First-principles data

At the harmonic transition-state theory on optB88-vdW//rev-vdW-DF2 level, the elementary step *N2H4 → *NH2NH + *H on Rh(211) in the presence of 1.7 adsorbed MeCp per nm² (simulation cell of 1.78 nm² in the surface plane) (remark: the same calculation in rev-vdW-DF2 missed its lab check on clean surfaces' barriers; the layer has a lower arrangement that the search missed) shows a log10 k_fwd (s⁻¹) at 200 °C of 7.7, a log10 k_fwd (s⁻¹) at 300 °C of 8.7, a log10 k_fwd (s⁻¹) at 400 °C of 9.4 and a log10 of the reverse rate constant in s⁻¹ at 300 °C, per site at unit coverages of 3.1.
According to harmonic transition-state theory on rev-vdW-DF2, CH3CH(CH3)OH* dissociation to CH3CH(CH2)OH* + H* on CH2CHCH2/Ru(0001) with 2.9 CH2CHCH2 species/nm² (simulation cell of 1.02 nm² in the surface plane) (remark: this method missed its lab check on clean surfaces' barriers; may be too fast, as any rise to the separated fragments isn't counted) has a log10 k_fwd (s⁻¹) at 200 °C of 4.6, a log10 k_fwd (s⁻¹) at 300 °C of 5.9 and a log10 k_fwd (s⁻¹) at 400 °C of 6.8.
At the harmonic transition-state theory on RPBE//rev-vdW-DF2 level, the reaction Ir(CH2CHCHCH2)(Cp)* → Ir(Cp)* + CH2CHCHCH2* on Ir(100) (remark: the path may rise further; only an estimate, as no saddle converged; the reactant is unbound in this method, so this means little) shows a log10 k_fwd (s⁻¹) at 200 °C of -4.6, a log10 k_fwd (s⁻¹) at 300 °C of -1.5 and a log10 k_fwd (s⁻¹) at 400 °C of 0.7.
According to harmonic transition-state theory on RPBE//rev-vdW-DF2, the reaction Mo(CH2CHCH2)Cp(CO)2* → Mo(CH2CHCH)Cp(CO)2* + H* on Mo(110) precovered with 9.1 NH per nm² (1.75 nm² cell) (remark: the layer has a lower arrangement that the search missed; the layer rearranges into a higher form than its reference, and a lower one may exist; may be too fast, as any rise to the separated fragments isn't counted; the reactant is unbound in this method, so this means little) has a log10 k_fwd (s⁻¹) at 200 °C of 2.4, a log10 k_fwd (s⁻¹) at 300 °C of 4.3 and a log10 k_fwd (s⁻¹) at 400 °C of 5.6.